Computed values

| formula | space group | functional | V/N [Å^3/atom] |
|---|---|---|---|
| In4P2AsSb | P-42m | PET-OMAD-S (machine-learned potential) | 28.2 |